thermal ALD of CuAl2 on Al/Cu-terminated θ-CuAl2(101) from [CuCl]3, then AlH3(N(CH3)3), doses: 10 Pa for 2 s then 100 Pa for 10 s, with 5 s purges by a mean-field microkinetic model on optB88-vdW//rev-vdW-DF2 (worse than guessing on published processes) (remark: this model missed its lab check; growth may be false or begin too cold, as the functionals may put it too far downhill; growth from the precursor alone may be false; some by-products' volatility is assumed; saturation is unsure, as dense layers rebuild the surface; unlimited, CVD-like growth from an endless supply of gas, off the film's composition; the amount may depend on the film's assumed reach; the co-reactant alone keeps depositing its own metal) → net Al growth per cycle (200 °C) 73000 atoms/nm², net Cu growth per cycle (200 °C) 94 atoms/nm², net Al growth per cycle (300 °C) 1.3e+06 atoms/nm², net Cu growth per cycle (300 °C) 93 atoms/nm², net Al growth per cycle (400 °C) 6.1e+06 atoms/nm², net Cu growth per cycle (400 °C) 93 atoms/nm²
thermal ALD of CuAl on Al/Cu-terminated η2-CuAl(001) (axes b < c < a) from [CuCl]3, then AlH3(N(CH3)3), doses: 10 Pa for 2 s then 100 Pa for 10 s, with 5 s purges by a mean-field microkinetic model on rev-vdW-DF2 (worse than guessing on published processes) (remark: this model missed its lab check; growth may be false or begin too cold, as the functionals may put it too far downhill; growth from the precursor alone may be false; saturation is unsure, as dense layers rebuild the surface; by-products leave only because the model's crowding weakens their binding; unlimited, CVD-like growth from an endless supply of gas, off the film's composition; the amount may depend on the film's assumed reach; the co-reactant alone keeps depositing its own metal) → net Al growth per cycle (400 °C) 1.1e+07 atoms/nm², net Cu growth per cycle (400 °C) 80 atoms/nm²
thermal ALD of NiAl on Al/Ni-terminated NiAl(110) from Ni(iPr-amd)2, then Al(CH3)3, doses: 10 Pa for 2 s then 100 Pa for 10 s, with 5 s purges, iPr-amd: N,N'-diisopropylacetamidinate by a mean-field microkinetic model on r²SCAN+rVV10//rev-vdW-DF2 (worse than guessing on published processes) (remark: this model missed its lab check; the precursor already loosens a ligand as it lands; the model has no sink for the precursor's carbon, so any that stays limits growth; no growth of NiAl, with solid C favoured; that may be false, as this functional puts deposition too far uphill) → net Al growth per cycle (100 °C) 0.00 atoms/nm², net Ni growth per cycle (100 °C) 0.00 atoms/nm², net Al growth per cycle (200 °C) 0.00 atoms/nm², net Ni growth per cycle (200 °C) 0.00 atoms/nm²
thermal ALD of ZrAl3 on Al-terminated D023-ZrAl3(110) from ZrF4, then Al(N(CH3)2)3, then H2, doses: 10 Pa for 2 s then 100 Pa for 10 s then 100 Pa for 10 s, with 5 s purges by a mean-field microkinetic model on RPBE//rev-vdW-DF2 (worse than guessing on published processes) (remark: this model missed its lab check; saturation is unsure, as dense layers rebuild the surface; growth; the co-reactant alone keeps depositing its own metal) → net Al growth per cycle (300 °C) 0.69 atoms/nm², net Zr growth per cycle (300 °C) 0.23 atoms/nm²